Computed values

Q: What does DFT (PBEsol) give for B2AsSb (R3m) (on the lattice of B2PSb)?
A: The elastic tensor component C13 is 68.46 GPa, the elastic tensor component C33 is 348.6 GPa, the elastic tensor component C44 is 98.02 GPa, the ν_VRH is 0.216, the polycrystalline P-wave velocity is 7.015 km s⁻¹ and the aggregate shear-wave velocity VS is 4.220 km s⁻¹.

Q: What does rVV10 give for Zr3VSe8 (R-3m)?
A: The elastic tensor component C13 is 15.24 GPa, the elastic tensor component C33 is 38.56 GPa, the elastic tensor component C44 is 2.73 GPa, the largest single-site spin moment (m_max) is 1.276 Bohr magnetons and the ν_VRH is 0.335.

Q: What does hybrid DFT (HSE06) give for Rh2Nb (I4/mmm)?
A: The elastic tensor component C13 is 182.3 GPa, the elastic tensor component C33 is 401.1 GPa, the elastic tensor component C44 is 119.5 GPa, the ν_VRH is 0.346, the polycrystalline P-wave velocity is 5.640 km s⁻¹ and the aggregate shear-wave velocity VS is 2.734 km s⁻¹.

Task: estimate the DFT (r2SCAN) result for PbGeSi4N8 (I-4).
Answer: elastic tensor component C13 180.2 GPa, elastic tensor component C33 292.3 GPa, elastic tensor component C44 156.1 GPa, ν_VRH 0.283, polycrystalline P-wave velocity 8.325 km s⁻¹ and aggregate shear-wave velocity VS 4.579 km s⁻¹